Simulation summary

| formula | space group | case | theory | remark | low-frequency dielectric constant |
|---|---|---|---|---|---|
| NbSbP2O10 | P4mm, No. 99 | +1.6% biaxial strain in (001), no Poisson relaxation | DFT-PBEsol | doubtful | 13.1 |
| BeMg3Te4 | P-43m | - | PBEsol+U+D3(BJ)-ATM | - | 8.3 |
| Be4ZnSe5 | I-4m2, No. 119 | - | DFT-PBEsol | - | 8.3 |
| SrO2 | Cmcm, No. 63 | - | r2SCAN+D3(BJ) | - | 6.4 |
| SrYInSnO6 | R3, No. 146 | - | r2SCAN+D3(BJ)-ATM | - | 12.6 |
| OsAs4 | C2221, No. 20 | - | DFT-r2SCAN | doubtful | 27.1 |
| Ba2CaPbS4 | P2/m, No. 10 | - | DFT-PBEsol | - | 19.1 |
| La4Ti3O12 | R-3, No. 148 | biaxially strained by -1.2% in the (11-20) plane | DFT-r2SCAN | - | 51.0 |